Within r2SCAN, Cu2(SO4)3 (R-3, #148) is found to have a density ρ of 3.34 g/cc, an energy relative to the most stable decomposition products of 38 meV/atom and a cohesion energy of 4.09 eV atom⁻¹.